Computed values

r2SCAN run on cubic Si (Ia-3) finished: E_form = 0.19 eV/atom
r2SCAN run on rhombohedral Ta₂ScCN₂ (R-3m) finished: E_form = -1.41 eV/atom